DFT (r2SCAN) gives LaInS2 in R3m a calculated minimum vertical band gap of 2.427 eV.